First-principles data

| Crystal | Space group | Case | Theory | Remark | Result |
|---|---|---|---|---|---|
| La4Zn3Si5 | P-6m2 | - | hybrid DFT (HSE06) | - | DOS near EF (about ±0.4 eV) 0.377 states/eV per atom |
| Sc5Si3 | P63/mcm | Sn substituting for Sc (15-fold site), 1 in 20 | DFT-LDA | - | DOS near EF (about ±0.4 eV) 0.680 states/eV per atom |
| Pt2Pd7 | P-31m | - | DFT (r2SCAN) | - | DOS near EF (about ±0.4 eV) 1.629 states/eV per atom |
| Hf₅TaRu₆ | Immm, orthorhombic | - | hybrid DFT (HSE06) | - | DOS near EF (about ±0.4 eV) 0.297 states/eV per atom |
| IrGe4 | P3121 | Y substituting for Ir, 1 in 6 | optB88-vdW | - | DOS near EF (about ±0.4 eV) 0.320 states/eV per atom |
| ZrCuSi2 | P4/nmm | - | optB88-vdW | - | DOS near EF (about ±0.4 eV) 0.380 states/eV per atom |
| Ta2Pd9Zn | P4/mmm | neutral Ta vacancy, 24-atom cell | DFT (PBEsol) | - | DOS near EF (about ±0.4 eV) 0.658 states/eV per atom |
| WCrCo₂ | P4/mmm, tetragonal | neutral Cr vacancy defect (Vac_Cr), 32 atoms per supercell | DFT (r2SCAN) | - | DOS near EF (about ±0.4 eV) 0.873 states/eV per atom |
| GdVO3 | Pnma | - | r2SCAN+SOC | not the ground state | DOS near EF (about ±0.4 eV) 0.381 states/eV per atom; largest on-site spin moment 6.750 μ_B; magnitude of the largest atomic orbital magnetic moment 0.036 μ_B |
| In₃AlN₂As₂ | Pm, monoclinic | neutral As-on-Al antisite (As_Al) (4-fold site), 32 atoms per supercell | DFT (PBEsol) | - | DOS near EF (about ±0.4 eV) 0.107 states/eV per atom |
| TiCu₃Ni₂ | R3m, rhombohedral | - | DFT (r2SCAN) | - | DOS near EF (about ±0.4 eV) 0.632 states/eV per atom; Voigt–Reuss–Hill shear modulus 73.63 GPa; aggregate Young's modulus Y (VRH) 194.4 GPa; energy of mixing ΔE_mix (reference states: TiCu₅ and TiNi₅, both in space group F4̄3m) 12.25 meV per atom; νH 0.320; speed of sound (longitudinal, polycrystalline) 5.820 km/s |
| CaRh₃Sn₂ | P6mm, hexagonal | - | HISS | - | DOS near EF (about ±0.4 eV) 0.330 states/eV per atom |
| Ba₂CaYTe₄ | P2/m, monoclinic | neutral Ca-on-Y antisite (Ca_Y), 32 atoms per supercell | AM05 | - | DOS near EF (about ±0.4 eV) 0.276 states/eV per atom |
| TaW₃MoN₅ | P3m1, trigonal | O-for-N substitution (O_N) (site 1 of 5), 1 out of 20 | r2SCAN+D3(BJ)-ATM | - | DOS near EF (about ±0.4 eV) 0.393 states/eV per atom |
| TiTaSn4 | I4/mcm | Mo substituting for Ti, 1 in 4 | DFT (PBEsol) | - | DOS near EF (about ±0.4 eV) 0.665 states/eV per atom |
| Ta3MoVSe10 | R3m | neutral Mo-on-Se antisite (site 9 of 10), 45-atom cell | DFT-LDA | - | DOS near EF (about ±0.4 eV) 0.504 states/eV per atom; spin polarization near the Fermi level -3.78 %; total spin moment per cell 2.107 μ_B; largest on-site spin moment 0.788 μ_B |